First-principles data

When a substitutional Mg impurity at the Si site (Mg_Si) in β-silicon nitride (charge 0, spin 1, about Cs symmetry, nucleus: N with 2 Si at 1.73 Å and 1 Mg at 2.02 Å, 3.09 Å from the atom with the most spin) is calculated with DD-PBE0 on HSE06 geometries, the ¹⁴N Fermi contact hyperfine constant is 10.3 MHz, the ¹⁴N dipolar HFCC A_dip (A∥ = A_iso + 2A_dip) is 17.0 MHz, the ¹⁴N NQCC is 4.55 MHz and the Voronoi spin population of the atom is 0.715 electrons.
We ran HSE on an Al antisite on the N site (Al_N) in wurtzite aluminum nitride (#186) (charge +1, spin 3/2, about C3v symmetry, nucleus: N with 4 Al at 1.85 to 1.90 Å, 3.46 Å from the atom with the most spin, mean of 3 alike) and found that its ¹⁴N Fermi contact hyperfine constant is 3.31 MHz, its ¹⁴N dipolar HFCC A_dip (A∥ = A_iso + 2A_dip) is 0.68 MHz, its ¹⁴N NQCC is 0.31 MHz, its asymmetry parameter η is 0.59, its Voronoi spin population of the atom is 0.040 electrons and its s-orbital spin population in the atom's PAW sphere is 0.004 electrons.
When Ga on N's site in wurtzite GaN (P63mc) (charge +3, spin 1/2, about Cs symmetry, nucleus: N with 4 Ga at 1.85 to 1.97 Å, 3.49 Å from the atom with the most spin, mean of 2 alike) is calculated with HSE (remark: this charge is never the stable one), the ¹⁴N Fermi contact hyperfine constant is 6.56 MHz, the ¹⁴N dipolar HFCC A_dip (A∥ = A_iso + 2A_dip) is 1.56 MHz, the ¹⁴N NQCC is 0.71 MHz, the asymmetry parameter η is 0.24, the Voronoi spin population of the atom is 0.031 electrons and the s-orbital spin population in the atom's PAW sphere is 0.003 electrons.